DFT results

Zn2InAl2GaO8 in #8 was studied in DFT (PBE), where its energy of mixing from Zn2InAl3O8 and Zn2InGa3O8 in the Cm structure equals 12.78 meV/atom.